Calculations on Nb₃N₂ (R3̄c, no. 167) with r²SCAN+rVV10 yield an average volume per atom of 12 Å^3/atom.
Calculations on SnCd₂Ag₆ (P1̄, no. 2) with r²SCAN+rVV10 yield an elongation of the crystal's equilibrium form of 1.01, a particle flatness (Wulff model) of 1.04, an area-averaged γ of the equilibrium crystal shape (ECS) of 1.012 J/m^2, an E_f of a 5 nm nanoparticle of 0.119 eV/atom and an ECS sphericity of 0.94.
Calculations on Sn₃Zr₅S(101̄1) surface (P6₃/mcm, no. 193) with DFT-r2SCAN yield an electron work function of 3.6 eV.
With DFT-r2SCAN, we obtain for Ni₆MnAs (P4/mmm, no. 123) a density of 8.91 g/cc, a ΔE vs. competing phases of 24 meV per atom and a total DOS at the Fermi energy of 0.56 per eV per atom.